Relaxed structures from a DFT study of a free-standing 0.65 nm thick (0001) film of Os (P63/mmc); 3 atomic layers, with 7.7 F atoms/nm² adsorbed in an ordered layer on the top face

They can include metastable forms, forms that only their symmetry keeps from distorting, and reference structures, such as a clean host or a free molecule. Many lattices were held, and may come from another functional.

A film (1 F and 6 Os atoms), relaxed in PBEsol:
7
Lattice="4.1108 2.3734 0 -1.3703 2.3734 0 0 0 19.3" pbc="T T F"
Os -0.02 2.988 7.456
Os 2.711 2.982 7.462
Os -0.027 1.402 9.531
Os 1.351 3.779 9.535
Os -0.024 2.985 11.577
Os 2.702 2.977 11.618
F 2.59 2.912 13.542

A film (1 F and 6 Os atoms), relaxed in r2SCAN:
7
Lattice="4.1108 2.3734 0 -1.3703 2.3734 0 0 0 19.3" pbc="T T F"
Os 1.186 0.69 7.426
Os 2.565 3.068 7.416
Os -0.178 1.484 9.509
Os 2.56 1.482 9.504
Os 1.181 0.687 11.594
Os 2.564 3.067 11.562
F 1.117 0.649 13.525

A film (1 F and 6 Os atoms), relaxed in PBEsol:
7
Lattice="4.1108 2.3734 0 -1.3703 2.3734 0 0 0 19.3" pbc="T T F"
Os 0.118 3.085 7.461
Os 2.86 3.082 7.46
Os 1.497 3.873 9.522
Os 0.102 1.507 9.557
Os 2.814 3.005 11.596
Os 0.123 3.132 11.585
F 2.111 2.143 13.354
